Simulation summary

With r2SCAN meta-GGA, we obtain for Y-substituted wurtzite Al$_{0.67}$Sc$_{0.33}$N (2.08% cation-site substitution) (0 GPa, Al$_{31}$Sc$_{16}$YN$_{48}$ quasirandom supercell, single configuration) (remark: not checked against measurements) a lattice parameter a of 3.279 Å and a cell parameter c of 5.020 Å.